Calculated properties

## Ga2CS in R3m
DFT (PBE) results
enthalpy of formation: -0.08 eV atom⁻¹